{"formula": "CaIrO3", "sg": "R-3", "case": "(0001) surface, 19.4 Å film", "xc": "DFT-PBEsol", "density of states within about 0.2 eV of the Fermi energy [states/eV per atom]": 0.544, "near-EF spin polarization [%]": -47.93, "maximum site-projected spin moment [μB]": 0.517}
{"formula": "Nb5Mo4Al", "sg": "P4/mmm", "xc": "OFR2", "density of states within about 0.2 eV of the Fermi energy [states/eV per atom]": 0.561}
{"formula": "MnAuZn2", "sg": "I-4m2", "case": "(100) surface, 4.0 Å film", "xc": "DFT-PBEsol", "density of states within about 0.2 eV of the Fermi energy [states/eV per atom]": 0.667, "maximum site-projected spin moment [μB]": 3.962}
{"formula": "ordered Hf0.5Zr1.5S3", "sg": "C2/m", "xc": "r²SCAN+SOC", "density of states within about 0.2 eV of the Fermi energy [states/eV per atom]": 0.460}
{"formula": "Mn3Ge2", "sg": "R-3m", "case": "(10-11) surface, 16.8 Å film", "xc": "DFT-PBEsol", "remark": "doubtful: the cells may be in different spin or electronic states, so their differences needn't come from the stated change", "density of states within about 0.2 eV of the Fermi energy [states/eV per atom]": 0.842, "near-EF spin polarization [%]": 17.48, "maximum site-projected spin moment [μB]": 2.154}
{"formula": "Pt5Ni", "case": "(010) film, about 12 Å thick, with Ir for the outermost Pt", "xc": "vdW-DF2", "density of states within about 0.2 eV of the Fermi energy [states/eV per atom]": 1.527}
{"formula": "RuPt", "sg": "R-3m", "case": "(11-20) surface, 5.4 Å film", "xc": "DFT-PBEsol", "density of states within about 0.2 eV of the Fermi energy [states/eV per atom]": 1.636}
{"formula": "TiAl6", "sg": "C2/m", "case": "(100) surface, 9.5 Å film", "xc": "WC", "density of states within about 0.2 eV of the Fermi energy [states/eV per atom]": 0.594}
{"formula": "rutile-type IrO2", "xc": "DFT-HSE06", "density of states within about 0.2 eV of the Fermi energy [states/eV per atom]": 0.386}
{"formula": "LaRuIn4", "case": "(001)-oriented film, about 15 Å thick (on the ordered crystal's own axes), with Sn for the outermost In", "xc": "vdW-DF-cx", "density of states within about 0.2 eV of the Fermi energy [states/eV per atom]": 0.440}
{"formula": "MgZrPd2", "sg": "P4/mmm", "case": "(110) surface, 6.8 Å film", "xc": "optB88-vdW", "density of states within about 0.2 eV of the Fermi energy [states/eV per atom]": 0.519}
{"formula": "Zr3Mn2Au", "sg": "P4/mmm", "xc": "DFT-PBEsol", "density of states within about 0.2 eV of the Fermi energy [states/eV per atom]": 0.839, "polycrystalline shear modulus in the Voigt-Reuss-Hill approximation [GPa]": 25.61, "Hill Young's modulus EH [GPa]": 72.83, "C11 [GPa]": 262.1, "C12 [GPa]": 80.77, "C13 [GPa]": 125.4}